Simulation summary

HSE06 hybrid DFT gives Sn-site Pd (Pd<sub>Sn</sub>) in tetragonal tin monoxide (remark: this charge state isn't settled) a distance from the Pd atom to its nearest neighbour, O (charge -2) of 2.37 Å and a displacement of the Pd atom from the lattice site (charge -2) of 1.52 Å.
RPBE//rev-vdW-DF2 predicts that O-precovered Ru(0001) (5.9 O per nm²) with adsorbed SiH<sub>3</sub> (surface cell area 1.02 nm²) (remark: the same calculation in rev-vdW-DF2 missed its lab check on clean surfaces) has a formation energy (against SiH4(g) and H2(g)) of -1.28 eV and a change in adsorption energy from the clean surface (positive if weaker) of 0.68 eV.
HSE06 hybrid DFT gives interstitial H near the interface of amorphous Al2O3 on β-Ga2O3(-201) (1.1 Å from interface 2 in a-Al<sub>2</sub>O<sub>3</sub>, bonded to 1 O for q = +1 and to 1 Ga for q = -1) (remark: one site in one model; a metastable level; the H stays a proton, with its electrons on the stack's own atoms; this method missed its lab check) a transition level above valence band of β-Ga2O3 (0/-1) of 2.60 eV, a transition level below conduction band of β-Ga2O3 (0/-1) of 1.59 eV, a transition level above valence band of amorphous Al2O3 (0/-1) of 1.89 eV and a transition level below conduction band of amorphous Al2O3 (0/-1) of 3.55 eV.
optB88-vdW//r²SCAN+rVV10 predicts that the reaction [C4H9S]* + Hf(OtBu)4 → OtBu* + [C4H9S]Hf(OtBu)3* (Hf(OtBu)4 = tetrakis(tert-butoxo)hafnium) at a full inhibitor layer of butanethiol (bound by BuSH → C4H9S* + ½ H2; 6.1 per nm²) on clean Cu(111) (1.48 nm² supercell) (remark: not checked against measurements; a product has no bond to the surface, and might desorb; a surface atom is drawn up, over an unknown barrier) has a reaction energy (from the separated reactants to the adsorbed products) of 1.37 eV and a reaction energy (from the separated reactants to the separated products) of 4.05 eV.